Calculated properties

G0W0@ωB97X-D3(BJ)//ωB97X-D3(BJ) predicts that gaseous HfCl4(OMe2) (name: tetrachloro(dimethyl ether)hafnium) (remark: not checked against measurements) has a binding energy of occupied level 19 (counted from the highest, with levels of like energy grouped) of 24.7 eV and a binding energy of occupied level 20 (counted from the highest, with levels of like energy grouped) of 33.6 eV.

PBEsol gives a single Ag adatom on Rh(111) under 1.5% of biaxial compression a distance to the nearest Rh atom (at the easiest hop's saddle) of 2.62 Å, a height above the clean surface's outermost atom (at the easiest hop's saddle) of 2.22 Å, a Bader charge (at the easiest hop's saddle) of 0.14 e and a magnitude of its Hirshfeld spin moment (at the easiest hop's saddle) of 0.00 μB.